Computed values

1. ZrTi2Ni3PdAs4 in Pm: r²SCAN number of electrons in occupied 4d states per Zr atom 3.2, occupied Zr 4d band center relative to the Fermi level -3.04 eV, number of electrons in occupied 3d states per Ti atom 2.9, occupied Ti 3d band center relative to the Fermi level -2.29 eV, number of electrons in occupied 3d states per Ni atom 8.9, occupied Ni 3d band center relative to the Fermi level -2.20 eV
2. Ni4ZnB in Immm: r²SCAN Drude plasma energy ħΩ_p 3.52 eV, root mean square (RMS) electron velocity on the Fermi surface 3.14 ×10⁵ m/s, bulk resistivity × electron mean free path 13.6 ×10⁻¹⁶ Ω m², minimum plasma frequency 3.07 eV, largest principal plasma frequency 3.97 eV, ρλ product along the best axis 11.0 ×10⁻¹⁶ Ω m²
3. RbTlClF in P3m1: r²SCAN+rVV10 m* of holes parallel to the (001) plane 5.6 m_0, c-axis hole effective mass 7.3 m_0
4. Ti4Ir3Pd in Pmma: r²SCAN Drude plasma energy ħΩ_p 3.19 eV, root mean square (RMS) electron velocity on the Fermi surface 2.69 ×10⁵ m/s, bulk resistivity × electron mean free path 14.4 ×10⁻¹⁶ Ω m², minimum plasma frequency 2.72 eV, largest principal plasma frequency 3.94 eV, ρλ product along the best axis 9.89 ×10⁻¹⁶ Ω m²
5. Li2CePrO2Te2 in P4mm: HSE (remark: 4f levels left out) computed bandgap energy 2.71 eV
6. TlPuF4 in P4/mmm: r²SCAN volume 17.8 Å^3/atom
7. Au4Si in C2221: r²SCAN (remark: metallic, and in good metals electrons carry most of the heat) bulk/shear modulus ratio 4.91, longitudinal sound velocity 3.22 km/s, shear sound velocity 1.29 km/s, average speed of sound 1.46 km/s, characteristic Debye temperature Θ 165 K, minimum lattice contribution to the thermal conductivity 0.46 W/mK
8. Cs3TiCl6 in C2/c: r²SCAN+U+rVV10 net spin moment 0.10 μB/atom